HSE06 run on Ca2NiCu [R3m] finished: DOS near E_F (about ±0.2 eV) = 0.485 states/eV per atom
PBEsol run on Hf2ZrIrN(110) slab [Cmcm], thickness t = 6.2 Å (remark: doubtful) finished: DOS near E_F (about ±0.2 eV) = 0.516 states/eV per atom
r2SCAN run on FePdSb4(001) slab [P2_1/c], thickness t = 6.4 Å finished: DOS near E_F (about ±0.2 eV) = 0.470 states/eV per atom, spin polarisation of the electronic states near the Fermi level = -6.31 %, largest local magnetic moment (spin contribution) = 2.271 Bohr magnetons
OFR2 run on Zr2Nb2C3 [R-3m] finished: DOS near E_F (about ±0.2 eV) = 0.549 states/eV per atom
WC run on WRh2Cu, (100) film, about 8 Å thick ({110} on the underlying tetragonal axes), with Ag for the outermost Cu finished: DOS near E_F (about ±0.2 eV) = 1.015 states/eV per atom
r2SCAN run on CaYCu2Ge2(11-20) slab [P-3m1], thickness t = 6.3 Å finished: DOS near E_F (about ±0.2 eV) = 0.656 states/eV per atom
r2SCAN run on FePt2Ni, (100)-oriented film, thickness ≈ 9 Å finished: DOS near E_F (about ±0.2 eV) = 0.804 states/eV per atom, spin polarisation of the electronic states near the Fermi level = -54.16 %, largest local magnetic moment (spin contribution) = 3.461 Bohr magnetons
r2SCAN+SOC run on MgLaZn(10-10) slab [P-62m], thickness t = 19.1 Å finished: DOS near E_F (about ±0.2 eV) = 0.915 states/eV per atom
PBEsol run on AuAl(010) slab [Pnma], thickness t = 3.5 Å (remark: doubtful) finished: DOS near E_F (about ±0.2 eV) = 0.461 states/eV per atom
PBEsol run on LaY4Ag [P4/mmm] finished: DOS near E_F (about ±0.2 eV) = 1.566 states/eV per atom, G_H = 20.88 GPa, VRH-averaged elastic modulus E = 54.20 GPa, stiffness matrix element C11 = 78.61 GPa, stiffness matrix element C12 = 19.52 GPa, stiffness matrix element C13 = 39.32 GPa
HSEsol+SOC run on NbAu(100) slab [Cmme], thickness t = 7.2 Å finished: DOS near E_F (about ±0.2 eV) = 0.518 states/eV per atom
SCAN+rVV10 run on SiSn [I2_13] finished: DOS near E_F (about ±0.2 eV) = 0.347 states/eV per atom